| crystal | space group | system | observed | theory | remark | result |
|---|---|---|---|---|---|---|
| Se | P2₁2₁2₁, No. 19 | - | Se (P3121): band gap = 1.74 eV | DD-RSH-CAM | - | calculated largest energy gap near the Fermi level 2.621 eV; calculated energy of the lowest unoccupied state relative to the highest occupied state 2.621 eV |
| ScTiTaO₆(1 0 0) surface | P4₂nm, No. 102 | t_film = 9.4 Å | - | HSE06 hybrid DFT | - | calculated minimum direct energy gap 4.426 eV |
| Sc3GaN4 | Cmmm | Si substituting for N (next to 2 Ga and 4 Sc), 25% Si | - | r2SCAN meta-GGA | - | a-axis lattice constant 6.603 Å; b-axis lattice constant 10.27 Å; cell parameter along the c axis 3.182 Å; doped-site bond distance d_avg, averaged over the 6 nearest neighbours 2.643 Å; relative change in volume per atom 21.24 % |
| BaCdS2 | Pnma | - | - | HISS | doubtful: this method may have relaxed the cell to another structure than the given one | calculated largest energy gap near the Fermi level 3.336 eV; calculated energy of the lowest unoccupied state relative to the highest occupied state 3.336 eV |
| Sc₅RhPd₄(1 1 0) surface | P4/mmm, No. 123 | t_film = 9.2 Å | - | r2SCAN meta-GGA | - | mean NN distance 2.722 Å; slab thickness d between the centres of the outermost atoms 7.037 Å; minimum nearest-neighbour distance 2.588 Å |
| Fe2Ni3Cu | P4/mmm | (110) surface, 7.0 Å film | - | GGA-PBEsol | - | calculated electronic band gap 0.00 eV |
| ordered Ga₀.₅Al₀.₅As₀.₅Sb₀.₅ | R3m, No. 160 | zinc dopant on a gallium site (next to 4 As), 1-in-8 replacement | - | DFT-LDA | doubtful: it includes the strain energy of another functional's geometry | substitution energy 0.44 eV |
| Heusler ScPd2Sn | Fm-3m | W substituting for Sc, 1 in 8 | - | TM | - | N(E) within ~0.4 eV of EF 0.453 states/eV per atom |
| ordered Sn₀.₂₅Ge₀.₇₅Se₀.₇₅Te₀.₂₅ | R3m, No. 160 | - | - | GGA-PBEsol | doubtful: the gap is so narrow that the bands may be inverted | electron effective mass m* 0.12 mₑ |
| Ni₂Zn₃Sn₂ | P6₃/mmc, No. 194 | neutral zinc monovacancy (9-fold site), relative to the pure elements, supercell of 42 atoms | - | rMS-RPBEl | doubtful: it includes the strain energy of another functional's geometry | formation energy 1.09 eV |
| Ca₃ScCoO₆ | R3̄c, No. 167 | tin dopant on a cobalt site, 1-in-4 replacement | - | r2SCAN meta-GGA | - | calculated energy of the lowest unoccupied state relative to the highest occupied state 0.000 eV |
| LaVO4 | I41/a | Cl substituting for O, 6.25% Cl | - | r2SCAN meta-GGA | - | total magnetization of the cell 1 μB; max. atomic spin moment ms 0.746 μB |
| Cd₅ZnS₃Se₃ | Pm, No. 6 | neutral cadmium monovacancy (site 4 of 5), relative to the pure elements, supercell of 24 atoms | - | PET-MAD-S 1.6 (machine-learned potential) | - | formation energy 3.81 eV |
| K₂Se₅(1 1 0) surface | C2/m, No. 12 | t_film = 12.3 Å | - | HSE06 hybrid DFT | - | calculated minimum direct energy gap 2.125 eV |
| NaTaO₃ | R3c, No. 161 | - | NaTaO3 (Pnma): density = 7.127 g/cm³ (single crystal) | r2SCAN meta-GGA | - | a-axis lattice constant 5.485 Å; cell parameter along the c axis 13.62 Å; D_calc 7.071 g/cm³; mean interatomic distance between tantalum and its 6 nearest neighbouring atoms 1.983 Å |
| Sc5FeZn4 | P4/mmm | Al substituting for Zn (next to 8 Sc and 6 Zn), 1 in 16 | - | r2SCAN meta-GGA | - | substitution energy -0.14 eV |